DFT results

Q: What does r2SCAN give for Cl replacing Al at the Σ7 (321) symmetric tilt boundary about [1̄11] in CsCl-type RuAl (solute replacing Al at 2.3 Å from the GB plane, coverage of 1 atom per 1.00 nm²) (remark: not checked against measurements)?
A: The segregation energy E_seg (zero: solute substituting in bulk RuAl, negative: bound) is -0.75 eV.